| Formula | Symmetry | Functional | Remark | Alloy formation enthalpy from the P2/m parent compounds Ba₃STeSe and Sr₃STeSe [meV/atom] |
|---|---|---|---|---|
| Ba3 S2 Se2 Sr3 Te2 | P2/m | rev-vdW-DF2 | doubtful: it includes the strain energy of another functional's geometry | 39.05 |